First-principles data

Q: What does r2SCAN+U give for PrMnGeO5 (P-1) (at 300 K)?
A: The phonon frequency below which 50% of the heat is carried is 54 cm⁻¹ and the phonon frequency below which 90% of the heat is carried is 197 cm⁻¹.

Task: estimate the r2SCAN result for monoclinic Nb6C5 (C2/m) (at 300 K).
Answer: phonon frequency below which 50% of the heat is carried 143 cm⁻¹ and phonon frequency below which 90% of the heat is carried 218 cm⁻¹

Q: What does r2SCAN give for Bi2OS2 (#36) (at 300 K)?
A: The phonon frequency below which 50% of the heat is carried is 30 cm⁻¹ and the phonon frequency below which 90% of the heat is carried is 153 cm⁻¹.

Q: What does r2SCAN+rVV10 give for K2NaGaAs2 (#72) (at 300 K)?
A: The phonon frequency below which 50% of the heat is carried is 44 cm⁻¹ and the phonon frequency below which 90% of the heat is carried is 123 cm⁻¹.